Computed values

[r2SCAN] GaPOSe3 [#1]: C11 = 46.6 GPa, C12 = 3.7 GPa, C13 = 25.0 GPa, C22 = 40.3 GPa, C23 = 22.4 GPa, C33 = 47.8 GPa